First-principles data

With PBE+D3(BJ), we obtain for a sheet of SnGeBi2Sb2Se8 (remark: doubtful: it includes the strain energy of another functional's geometry) an energy of mixing from SnGeBi4Se8 and SnGeSb4Se8 as such sheets of 1.388 meV/atom.